Computed values

[HSE06 on r2SCAN geometries] amorphous Ga-Zn oxide (Ga:Zn = 5:1), Ga atom (bonded to 5 O; 3.25 Å from the defect) at an O vacancy (charge +2; the missing O was bonded to 3 Ga; nearest metals Ga at 1.6 Å, Ga at 2.2 Å, Ga at 2.6 Å, Ga at 3.3 Å and Ga at 3.4 Å) (remark: such values missed their lab check; a learned potential made the glass; includes a lasting rearrangement of the glass): ⁷¹Ga quadrupolar coupling constant C_Q = -27.6 MHz
[r²SCAN] amorphous Ga-Zn mixed oxide with a molar Ga-to-Zn ratio of 2:1, Ga atom (bonded to 5 O; 3.98 Å from the defect) at an O vacancy (charge +2; the missing O was bonded to 3 Ga; nearest metals Ga at 2.5 Å, Ga at 3.3 Å, Zn at 3.3 Å, Zn at 3.4 Å and Ga at 3.5 Å) (remark: such values missed their lab check; a learned potential made the glass; includes a lasting rearrangement of the glass): ⁷¹Ga quadrupolar coupling constant C_Q = 20.9 MHz, EFG asymmetry parameter η = 0.38
[r2SCAN with semicore states] amorphous In-Ga mixed oxide with a molar In-to-Ga ratio of 1:5, Ga atom (bonded to 4 O at 1.82 to 1.93 Å), quenched structure 5, no defects (remark: such values missed their lab check; a learned potential made the glass): ⁷¹Ga quadrupolar coupling constant C_Q = -21.0 MHz
[HSE06 on r2SCAN geometries] amorphous mixed oxide of indium, gallium and zinc in the atomic proportions 1:3:2, Ga atom (neighbours O at 1.82, 1.85 and 1.85 Å; H at 1.67 Å; nearest metal Ga at 2.98 Å; 1.67 Å from the defect) at an O vacancy holding one H (charge +1; as H on metal; the missing O was bonded to 3 Ga; nearest metals Ga at 1.8 Å, Ga at 1.8 Å, Ga at 3.3 Å, Ga at 3.4 Å and Ga at 3.4 Å) (remark: such values missed their lab check; a learned potential made the glass): ⁷¹Ga quadrupolar coupling constant C_Q = -14.3 MHz, EFG asymmetry parameter η = 0.65
[LAK on r2SCAN geometries] amorphous mixed oxide of indium, gallium and zinc in the atomic proportions 1:4:1, Ga atom (bonded to 5 O; 2.89 Å from the defect) at interstitial H (charge +1; as a hydroxyl; nearest metals Zn at 2.4 Å, Ga at 2.6 Å, In at 2.7 Å, Ga at 2.9 Å and Ga at 3.3 Å) (remark: such values missed their lab check; a learned potential made the glass): ⁷¹Ga quadrupolar coupling constant C_Q = 16.5 MHz
[r²SCAN] Ga2O3 in the amorphous phase, Ga atom (bonded to 4 O; 3.45 Å from the defect) at interstitial H (charge -1; as a hydroxyl; nearest metals Ga at 2.4 Å, Ga at 2.4 Å, Ga at 2.6 Å, Ga at 2.6 Å and Ga at 2.6 Å) (remark: such values missed their lab check; a learned potential made the glass; metals trap two of the electrons; includes a lasting rearrangement of the glass): ⁷¹Ga quadrupolar coupling constant C_Q = 8.6 MHz, EFG asymmetry parameter η = 0.73